Simulation summary

compound, case, theory, remark, log10 of the rate constant of the reverse reaction in s⁻¹ at 250 °C, log10 of the probability of reaction per gas-surface collision at 250 °C
"TiN(111), with a full layer of O in the places of the next N, and H on one O in three", "reaction O-H* + MoOF4 → O-MoOF3* + HF, 0.93 nm² cell, gas at 10 Pa", transition-state theory on optB88-vdW//r²SCAN+rVV10, r2SCAN+rVV10 missed its lab check on sticking probabilities; with estimated vibrations, 12.7, 0.0